Calculated properties

Q: What does BEEF-vdW give for W₄IrPt₃ [Fmm2, orthorhombic] (-1.6% axial strain in the [010] direction)?
A: The DOS near EF (about ±0.2 eV) is 0.556 states/eV per atom.

Task: estimate the HSE result for FePd₄Ni₄ [C2/m, monoclinic] ((100)-plane biaxial strain: -2%).
Answer: net magnetization 0.92 Bohr magnetons per atom

Task: estimate the GGA-PBEsol result for MgSnTe₂ [P4/nmm, tetragonal].
Answer: calculated band gap 0.00 eV

Q: What does r²SCAN give for orthorhombic SrCuO₂ (+2% strain along [010], no Poisson relaxation)?
A: The DOS near EF (about ±0.2 eV) is 0.354 states/eV per atom, the spin polarization near EF is -71.30 %, the highest spin moment of any atom is 0.567 μ_B, the total energy per atom referenced to zero strain is 3.241 meV/atom and the tension-positive uniaxial stress is 3.787 GPa.